Simulation summary

Crystal & Space group & System & Functional & Remark & Result \\
\hline
HfZrO4 & Pc & Ga on Hf's site next to N on O's site, polar orthorhombic phase, Hf and Zr in alternate (001) planes, charge -1, spin 1/2, on the O site with 2 Hf and 1 Zr at a mean 2.11 Å, about C1 symmetry, nucleus: O with 1 Hf at 2.00 Å, 1 Ga at 2.10 Å and 1 Zr at 2.11 Å, 2.7 Å from the atom with the most spin & DFT-HSE06 & this charge is never the stable one; the sign means little, as η is near 1 & e²qQ/h for ¹⁷O -1.86 MHz; asymmetry of the EFG tensor 0.96 \\
m-zirconia & - & Hf–Ti complex (Hf$_\text{Zr}$–Ti$_\text{Zr}$), charge -1, spin 1/2, about C1 symmetry, nucleus: O with 1 Hf at 2.12 Å, 1 Ti at 2.18 Å and 2 Zr at 2.23 Å, 2.18 Å from the atom with the most spin & r2SCAN on HSE06 geometries & - & e²qQ/h for ¹⁷O 0.73 MHz; spin density integrated over the atom's Voronoi cell 0.016 electrons \\
o-hafnium oxide & Pca2$_{1}$ & La–Mg complex (La$_\text{Hf}$–Mg$_\text{Hf}$), charge 0, spin 1/2, about C1 symmetry, nucleus: O with 2 Hf at 2.11 to 2.17 Å and 1 Mg at 2.46 Å, with the most spin & r2SCAN on HSE06 geometries & the electron may be partly the host's own & e²qQ/h for ¹⁷O -12.1 MHz; spin density integrated over the atom's Voronoi cell 0.714 electrons \\
α-alumina & R$\bar{3}$c & substitutional Au impurity at the Al site (Au$_\text{Al}$), charge +1, spin 1/2, about C1 symmetry, nucleus: O with 3 Al at 1.84 to 2.00 Å and 1 Au at 2.16 Å, 2.16 Å from the atom with the most spin & PBEsol on HSE06 geometries & the sign means little, as η is near 1 & e²qQ/h for ¹⁷O 2.83 MHz \\